Simulation summary

With r2SCAN, we obtain for an In atom (bonded to 5 O; 2.78 Å from the defect) at interstitial H (charge -1; as H on metal; nearest metals Zn at 1.6 Å, Zn at 1.7 Å, In at 2.8 Å, Zn at 2.8 Å and Zn at 3.3 Å) in In-Zn-O in the amorphous phase (In:Zn at. ratio 1:2) (remark: such values missed their lab check, which had only other elements; a learned potential made the glass; usually not the lowest form at this charge) a ¹¹⁵In nuclear quadrupole coupling constant (C_Q) of 269 MHz and an asymmetry ηQ of the quadrupole coupling tensor of 0.86. Calculations on a free-standing (001) film of 6 cation layers cut from polar orthorhombic (Pca21) ZrO2 (polar axis c, 1×2 cell, with 2 × (OH⁻ added on the positive face and H⁺ added on the negative face), doped with 1 Y for Zr and 1 interstitial H per 53 Å² cell, dopants in the outermost cation layer at the polarization's negative face) with PBEsol on r2SCAN+rVV10 geometries (remark: the same calculation in r2SCAN+rVV10 missed its lab check) yield an Y seg. energy vs. mid-slab position (favourable when negative) of -1.230 eV per Y. Calculations on the Al_{Si}–Ga_{Si} pair in quartz (silicon(IV) oxide) (space group P3221) (charge -1, spin 1/2, about C1 symmetry, nucleus: Ga with 4 O at 1.78 to 1.90 Å, part of the defect, 1.9 Å from the atom with the most spin) with r2SCAN on HSE06 geometries (remark: the isotropic part lacks core polarization; in a test radical the isotropic part was over 25% off the all-electron value) yield an isotropic hyperfine parameter a(⁶⁹Ga) of -83.7 MHz and a ⁶⁹Ga anisotropic hyperfine parameter b (A∥ = a + 2b) of 1.88 MHz. With r2SCAN-D4//ωB97X-D3(BJ), we obtain for the reactant complex of the gas-phase ligand exchange Ti(N(CH3)2)4 + BCl3 → Ti(N(CH3)2)3Cl + BCl2N(CH3)2 (calculated as a singlet) (remark: not checked against measurements) a relative enthalpy ΔH at 298 K (isolated reactants taken as zero) of -141.1 kJ mol⁻¹. Calculations on anatase TiO2 co-doped with 1 In and 1 Sb on Ti sites per 16 formula units (lowest in energy of the arrangements tried, cell shape and volume relaxed) with PBEsol (remark: the same calculation in r2SCAN+rVV10 missed its lab check; the rutile cell can't hold a distortion that may lower it; these methods wrongly put other TiO2 phases below rutile) yield an energy difference ΔE relative to the rutile structure of -26.3 meV per formula unit. With HSE06 + one-dimensional multiphonon theory, we obtain for Sb_{Hf} in hafnium zirconate (space group Pc) (net spin moment: 1 μB for charge -2, 0 μB for charge -3, metastable defect configuration for charge -2) (remark: one charge is never the lowest (negative U); the same atoms are lower as another defect; such values missed their lab check badly, and real capture can be far faster) a direct multiphonon electron capture cross-section at 300 K, charge state -2 of 7.9e-19 cm², a direct multiphonon electron capture cross-section at 150 K, charge state -2 of 9.1e-20 cm², a direct multiphonon electron capture cross-section at 450 K, charge state -2 of 2e-18 cm², an electron capture coefficient Cn at 300 K by direct multiphonon capture, initial charge state -2 of 6.9e-12 cm³/s and an activation energy of the electron capture cross-section near 300 K, charge state -2 of 0.07 eV. With ωB97M-V/SMD//B3LYP-D4, we obtain for the third transition state in the aqueous cleavage of the Si-Si bond of SiH(SiH3)F-SiH3 (a cluster model of silicon) by NH2O⁻ (3 further explicit waters, etchant at 1 mol/L, associative path; at this point: Si-O forms) a net atomic charge of the silicon centre from intrinsic atomic orbitals of 1.25 e and an IAO charge on the leaving Si of -0.33 e. Calculations on a surface Hf atom (bonded to 4 O, and to 5 C of the adsorbate; 0.7 Å below the adsorbate-free surface's top heavy atom) beside intact adsorbed Ru(EtCp)2 on clean (001) face of HfO2 in the monoclinic phase (coverage = 0.95/nm2) with r2SCAN on r2SCAN+rVV10 geometries (remark: the surface is metastable, as it has a lower form; partly dissociated, with a bond stretched by over 18%; a bond of the surface opens) yield a Bader atomic charge q(Hf) in the electronic ground state of 2.47 e and a final-state partial charge on Hf from Bader analysis, including the charge of the core hole of 2.50 e.